Formula; Space group; Method; Magnetization M [μB/atom]; expt.
MoAuAl2; P4/mmm, tetragonal; r2SCAN meta-GGA; 0.00; -
Cs2Ag3CeF12; C2, monoclinic; r2SCAN meta-GGA; 0.00; -
Pb4FeSb6S14; P21/c, monoclinic; r2SCAN meta-GGA; 0.00; -
Ti3Ge; Cmcm, orthorhombic; r2SCAN meta-GGA; 0.00; -
La3Sb2O; Pnma; r2SCAN+rVV10; 0.04; -
Ti5VMn6; Immm; r2SCAN meta-GGA; 0.41; -
Ir2CrGa; I4/mmm, tetragonal; r2SCAN meta-GGA; 0.00; -
NaNi(SO4)F; C2/c, monoclinic; r2SCAN+U; 0.00; -
Sc5ZrNi4; P4/mmm; r2SCAN meta-GGA; 0.00; -
Co2FeCl6; Ibam, orthorhombic; r2SCAN+U+rVV10; 0.00; -
Ta3Co8Al; P3m1, trigonal; r2SCAN meta-GGA; 1.05; -
Ti4Zn2In3; C2/m, monoclinic; r2SCAN meta-GGA; 0.00; -
KCrSnSe4; Pm, monoclinic; r2SCAN+rVV10; 0.00; -
Tl2PbCuF6; P-1, triclinic; r2SCAN+U; 0.00; -
LaCoSn5; P4/mmm; r2SCAN meta-GGA; 0.00; -
K2MnInCl6; P-1, triclinic; r2SCAN+U+rVV10; 0.00; -
Ba3Fe2SnO9; P-3m1; r2SCAN+U; 0.54; -
ScFe3; R-3m, rhombohedral; r2SCAN meta-GGA; 1.56; -
CaNi4C; P6/mmm; r2SCAN meta-GGA; 0.00; -
NbSe2; P-6m2, hexagonal; r2SCAN+rVV10; 0.30; -
La4Co2Cd3; P2/m; r2SCAN meta-GGA; 0.00; -
CsMn5S8; P1; r2SCAN meta-GGA; 0.29; -
CuAl2-type FeSn2; -; r2SCAN meta-GGA; 0.00; -
PdPtF6; R-3, rhombohedral; r2SCAN meta-GGA; 0.25; saturation moment per atom 0.212 μB (LiSbF6 type, 4.2 K, magnetization vs 1/H)